Simulation summary

compound; symmetry; theory; result
orthorhombic InTa2Te4; Imm2; r2SCAN+rVV10; "In 5s electron count per atom (filled states) 1.8; E_F-referenced center of mass of the occupied In 5s partial DOS -3.95 eV; In 5p electron count per atom (filled states) 1.2; Ta 5d electron count per atom (filled states) 4.2; E_F-referenced center of mass of the occupied Ta 5d partial DOS -2.28 eV; Te 5s electron count per atom (filled states) 1.7"
orthorhombic EuAu3In3; Pmmn; r2SCAN; "In 5s electron count per atom (filled states) 1.2; E_F-referenced center of mass of the occupied In 5s partial DOS -5.66 eV; In 5p electron count per atom (filled states) 2.2; E_F-referenced center of mass of the occupied In 5p partial DOS -3.35 eV"
orthorhombic KHg6; Pnma; r2SCAN; "K 3p electron count per atom (filled states) 6.0; E_F-referenced center of mass of the occupied K 3p partial DOS -15.34 eV; Hg 5d electron count per atom (filled states) 10; E_F-referenced center of mass of the occupied Hg 5d partial DOS -7.31 eV"
triclinic Ba2Sn3Bi4; P-1; r2SCAN+rVV10; "Bi 6s electron count per atom (filled states) 1.8; E_F-referenced center of mass of the occupied Bi 6s partial DOS -10.62 eV; Bi 6p electron count per atom (filled states) 3.5; E_F-referenced center of mass of the occupied Bi 6p partial DOS -2.11 eV"